Simulation summary

formula & symmetry & theory & bulk modulus B$_{0}$ [GPa] \\
\hline
Zr$_{2}$TiO$_{3}$ & P$\bar{6}$2m, No. 189 & r²SCAN+U & 185 \\
Sc5S4Cl2 & P3m1 & DFT-r2SCAN & 40 \\
NaCaLa2Rh4O12 & Pm & DFT-r2SCAN & 185 \\
SrCa2Al2Ge2 & Immm & DFT-r2SCAN & 49 \\